Calculated properties

formula	space group	functional	mean electron effective mass [electron masses]
Rb2MnVS4	Fddd	r²SCAN+rVV10	3.00
Tl2BeSnF6	P1	r²SCAN	1.10
trigonal SrCa₂Bi₂	P-3m1	r²SCAN+rVV10	0.66
cubic PdSi₆₄	P-43m	r²SCAN	0.40
IrAt3	C2/m	r²SCAN+rVV10	0.67
trigonal Rb₃KCd₂H₈	P-3m1	r²SCAN	0.54
tetragonal Ag₂AuPSe₄	I-4	r²SCAN+rVV10	0.07
triclinic C₂₈H₂₄Cd₂N₆O₁₂	P-1	r²SCAN+rVV10	10.00
trigonal Ra₂CaTe₃	P-3m1	r²SCAN+rVV10	0.39
Ca3Cr2(SeO3)6	R-3c	r²SCAN+U	7.60
orthorhombic Cs₂LiGeCl₅	Cmc2₁	r²SCAN+rVV10	1.00
olivine-type NaTmGeO₄	-	r²SCAN	0.44
monoclinic SrLaMnTiO₆	Pc	r²SCAN+U	1.10
HgScPuO6	P-31c	r²SCAN	1.80
monoclinic MgHgS₂	Cm	r²SCAN	0.19
tetragonal Cs₂RbIn₉	I-4m2	r²SCAN	0.13
K2MgSiO4	Pca21	r²SCAN	0.46
Rb3Pm2DyTe6	C2/m	r²SCAN+rVV10	0.49
orthorhombic Ag₂PdCl₂F₂	Cmce	r²SCAN	2.10
MgNiGe2O6	C2/c	r²SCAN+U	0.38
orthorhombic Rb₂PdO₂	Immm	r²SCAN	3.00
Al2GeO5	Pnnm	r²SCAN	0.43
CaMo3(BO3)4	C2	r²SCAN+U	7.30
orthorhombic LiSr₃As₂H	Pnma	r²SCAN	0.99
orthorhombic Sr₃LaV₂O₈	Amm2	r²SCAN+U	1.90
cubic Ba₄PbZr₃O₁₂	Im-3m	r²SCAN	0.39
C6H14N8NiO2	P21/c	r²SCAN+rVV10	2.00
triclinic NiSb₂F₁₂	P-1	r²SCAN+U+rVV10	0.74
triclinic RbGeNbS₅	P-1	r²SCAN+rVV10	0.54
KNaFeO3	C2/c	r²SCAN+U	2.90
monoclinic Cs₂Ba₂TeO₆	C2/m	r²SCAN	0.53
orthorhombic ZnFeF₄	Cmmm	r²SCAN+U	0.49